First-principles data

MACE-MPA-0 (machine-learned potential) predicts that Hf3TaN4 in P-6m2 has a volume per atom of 11.4 A^3/atom.

PET-MAD-S 1.6+D3(BJ) (machine-learned potential) gives ordered Sn₁.₅Si₁.₅Pb in P3m1, no. 156 (under biaxial strain of -0.5% in the (10-10) plane) a volume per atom of 30.2 A^3/atom.

PET-MAD-S 1.6 (machine-learned potential) gives VNb₂TaC₄ in Pmmm, no. 47 a volume per atom of 10.7 A^3/atom.

r2SCAN predicts that LiCa₂AgCl₆ in R3, no. 146 has a volume per atom of 24.6 A^3/atom.

PBEsol predicts that TiNiGe in P-6m2, no. 187 has a volume per atom of 13.5 A^3/atom.

LDA predicts that ScGe₂ in Cmcm, no. 63 (+2.4% [001] uniaxial strain) has a volume per atom of 17.5 A^3/atom.

TM predicts that AgZn2InS4 in I-42m has a volume per atom of 21.7 A^3/atom.

PBEsol predicts that Hf₂O in P-3m1, no. 164 has a volume per atom of 14.9 A^3/atom.

LDA predicts that AgCuHgGeSe₄ in I-4, no. 82 (under biaxial strain of +0.5% in the (100) plane) has a volume per atom of 24.2 A^3/atom.

r2SCAN predicts that ZrTiPd2Cu2Al2 in P-4m2 has a volume per atom of 15.0 A^3/atom.

PET-MAD-S 1.6 (machine-learned potential) predicts that PtSnSe in Pca2₁, no. 29 has a volume per atom of 21.1 A^3/atom.

MS-B86bl gives ordered Hf₁.₅Ti₀.₅Rh in P4mm, no. 99 a volume per atom of 17.6 A^3/atom.